Task: estimate the DFT-PBE result for Ga$_{4}$N$_{3}$As [Pmm2] (remark: doubtful: the k-mesh, or the interpolation on it, may be too coarse).
Answer: density of states within about 0.2 eV of the Fermi level 0.088 states/eV per atom